DFT results

| compound | symmetry | case | method | result |
|---|---|---|---|---|
| hexagonal Co6ZrSi6 | P6/mmm | - | r²SCAN | density of states within about 0.4 eV of the Fermi level 0.535 states/eV per atom |
| monoclinic BiLuO4 | P21/c | -0.5% uniaxial strain along [001] | PBE0 | computed smallest direct gap 3.176 eV |